* C17H16N4O2 in P-1, no. 2: r2SCAN+rVV10 me* 2.20 m0
* NaMnICl2 in P2_1/m, no. 11: r2SCAN+U+rVV10 me* 20.00 m0
* RaMnH9 in P6_3/mmc, no. 194: DFT (r2SCAN) me* 1.30 m0
* Mg3IrO6 in R-3, no. 148: DFT (r2SCAN) me* 2.40 m0
* ordered MgTe0.5S0.5 in R3m, no. 160: r2SCAN+rVV10 me* 0.27 m0
* potassium tetrafluoropalladate(II) in C2/m, no. 12: DFT (r2SCAN) me* 6.90 m0
* LiBaEuO3 in Cmcm, no. 63: DFT (r2SCAN) me* 6.60 m0
* Y2As4O9 in P-1, no. 2: DFT (r2SCAN) me* 2.00 m0
* BaLa2ZnS5 in I4/mcm: DFT (r2SCAN) me* 0.58 m0
* ZnS in P3m1: DFT (r2SCAN) me* 0.23 m0; vs observed: ZnS (phase not stated): electron mass = 0.27 m_e
* Rb2KInH6 in Fm-3m, no. 225: DFT (r2SCAN) me* 0.38 m0
* GdCrTeO6 in P-31c, no. 163: r2SCAN+U me* 1.50 m0
* BaScF5 in Immm: DFT (r2SCAN) me* 4.10 m0
* C4H6N2O3 in P2_12_12_1, no. 19: r2SCAN+rVV10 me* 9.10 m0
* Er2Sn2O7 in Fd-3m: DFT (r2SCAN) me* 0.36 m0
* LuTeI in P3m1, no. 156: r2SCAN+rVV10 me* 0.60 m0
* C26H40O2 in P-1, no. 2: r2SCAN+rVV10 me* 9.60 m0
* Na3Ca2US6 in C2/m, no. 12: DFT (r2SCAN) me* 8.70 m0
* LiI·2H2O in P-1, no. 2: r2SCAN+rVV10 me* 0.40 m0
* FeI2Br in Imm2: r2SCAN+U+rVV10 me* 1.50 m0
* lutetium thiophosphate in P-1, no. 2: r2SCAN+rVV10 me* 0.88 m0
* La3AsO7 in Cmcm, no. 63: DFT (r2SCAN) me* 0.80 m0
* Pa2ICl8 in C2/m, no. 12: r2SCAN+rVV10 me* 4.00 m0
* IrSbSe in P2_1/c, no. 14: DFT (r2SCAN) me* 0.57 m0